Simulation summary

Q: What does r2SCAN meta-GGA give for the 24 Ga atoms in InGaZnO4 in a low-density amorphous state at 4.75 g/cm³ (undefected host, quenched structure no. 7) (remark: not checked against measurements; a learned potential made the glass)?
A: The mean initial-state Ga 1s binding-energy shift (of the 18 bonded to 4 O, relative to the mean of all) is -0.02 eV and the mean initial-state Ga 1s binding-energy shift (of the 6 bonded to 5 O, relative to the mean of all) is 0.06 eV.

Task: estimate the r2SCAN meta-GGA result for the 36 Ga atoms in amorphous indium gallium zinc oxide with an atomic ratio of In:Ga:Zn = 2:3:1 (undefected host, quenched structure no. 1) (remark: not checked against measurements; a learned potential made the glass).
Answer: mean initial-state Ga 1s binding-energy shift (of the 27 bonded to 4 O, relative to the mean of all) 0.02 eV and mean initial-state Ga 1s binding-energy shift (of the 9 bonded to 5 O, relative to the mean of all) -0.06 eV